Ni3Fe2Cu3 in Cmmm was studied in GGA-PBEsol, where its average distance d_avg from Fe to the 12 nearest atoms equals 2.499 Å.
Within GGA-PBEsol, Ni2Co2Ru3Fe in Fmm2 is found to have an average distance d_avg from Fe to the 12 nearest atoms of 2.531 Å.